Calculated properties

Zr3C (P6322) / DFT (PBEsol) (remark: doubtful: the average over energy may be far from the value at the Fermi level itself, and can even change the other way) / density of electronic states g(E) within roughly 0.2 eV on either side of the Fermi level 0.960 states/eV per atom